Within transition-state theory on HSE06-D3(BJ)//r2SCAN+rVV10 (no better than guessing on published processes), the initial uptake of tricarbonyl(trimethylenemethane)ruthenium with no inhibitor on native tungsten oxide, modeled as amorphous WO₃ with 4.1 OH groups per nm², relative to amorphous SiO₂ with 4.1 OH groups per nm² (precursor at 10 Pa) (remark: r2SCAN+rVV10 missed its lab check on sticking probabilities; first steps on ideal surfaces, not a film's selectivity; one patch of a glass that a learned potential made; the reference surface relaxed to a lower form; the slab has a lower form; this approach missed its lab check on selectivity) is found to have a log10 of the uptake rate on oxidised W over that on SiO₂ at 150 °C of 0.2.